Simulation summary

r2SCAN+rVV10 with HSE06 band edges run on magnesium fluoride (100) [P4_2/mnm]/ErNiSb(110) [F-43m] interface (remark: 4f levels left out) finished: valence offset (film less substrate) = -7.62 eV, conduction offset (film less substrate) = 1.61 eV
r2SCAN+rVV10 run on Cmc21 ZrGeTe4(010) on F-43m GaAs(110) finished: work of separation = 0.335 J/m², shortest distance across = 3.01 Å, interface dipole = -0.464 eV